{"compound": "AuBiCl4", "space_group": "Cmmm", "method": "PBE+D3(BJ)", "cell volume per atom [Å³ per atom]": 28.8}